r2SCAN+rVV10 predicts that a surface Pt atom (bonded to 9 Pt, and to O of the adsorbate; 0.1 Å above the adsorbate-free surface's top heavy atom; one of 5 alike) beside the adsorbed product of the step RuO4 → RuO3* + O* on bare Pt(111) (coverage 0.94 per nm²) (remark: the program warned about the relaxation's electronic state; the product may have lower forms) has a shortest bond length Pt-Pt of 2.69 Å, a longest bond length Pt-Pt of 2.96 Å and a bond length Pt-O (to the adsorbate) of 2.02 Å.